Within PBEsol, Li3GaP2O8 (C2/m, monoclinic) is found to have a static dielectric constant of 12.

Sr2PtH4 (I4/mmm, tetragonal) was studied in r2SCAN+D3(BJ), where its static dielectric constant equals 14.